At the LDA level, Ti<sub>10</sub>PbSi [C2/m, #12] (remark: doubtful: it includes the strain energy of another functional's geometry) shows an energy of mixing from Ti5Si and Ti5Pb in the Cmmm structure of 24.39 meV/atom.